Simulation summary

Q: What does r²SCAN give for CoCrWO6 in P312?
A: The mean atomic volume is 10 Å³/atom.

Task: estimate the r2SCAN+U result for LiCo2VO6 in Cmc2_1.
Answer: mean atomic volume 10 Å³/atom

Task: estimate the r²SCAN result for LaYGa2O6 in R3.
Answer: mean atomic volume 12 Å³/atom

Task: estimate the r²SCAN result for Sc4C3 in I-43d.
Answer: mean atomic volume 13 Å³/atom

Task: estimate the r²SCAN result for Sc2O in P4_2/mnm.
Answer: mean atomic volume 15 Å³/atom

Task: estimate the HSE result for CuBe2InSe4 in I-42m.
Answer: mean atomic volume 21 Å³/atom

Q: What does r²SCAN give for Th2CO2 in P-3m1?
A: The mean atomic volume is 17 Å³/atom.

Q: What does r²SCAN give for BaBi3O4SeI in P4/nmm?
A: The mean atomic volume is 22 Å³/atom.

Q: What does r²SCAN give for ordered Ge0.75Si0.25O2 in P-4?
A: The mean atomic volume is 16 Å³/atom.

Q: What does r2SCAN+U give for Be23CrO24 in P3m1?
A: The mean atomic volume is 7 Å³/atom.

Task: estimate the r²SCAN result for NbTcN in P4/mmm.
Answer: mean atomic volume 12 Å³/atom

Q: What does r2SCAN+U give for ZnNi2O4 in I41/amd?
A: The mean atomic volume is 10 Å³/atom.